When a Ga atom (bonded to 4 O; 2.38 Å from the defect) at an O vacancy (charge +2; the missing O was bonded to 3 Ga; nearest metals Ga at 1.4 Å, Ga at 2.2 Å, Ga at 2.4 Å, Ga at 3.4 Å and Ga at 3.5 Å) in a-InGaO (In:Ga = 1:5) is calculated with HSE06 on r2SCAN geometries (remark: such values missed their lab check; a learned potential made the glass; the structure isn't a minimum in HSE06; includes a lasting rearrangement of the glass), the ⁷¹Ga C_Q is 36.5 MHz.
We ran LAK on r2SCAN geometries on a Ga atom (bonded to 4 O; to 5 O without the defect; 3.77 Å from the defect) at an O vacancy (charge 0; the missing O was bonded to 3 Ga; nearest metals Ga at 1.5 Å, Ga at 1.8 Å, Ga at 2.4 Å, Zn at 3.2 Å and Ga at 3.5 Å) in a-GaZnO (Ga:Zn = 5:1) (remark: such values missed their lab check; a learned potential made the glass) and found that its ⁷¹Ga C_Q is 23.3 MHz.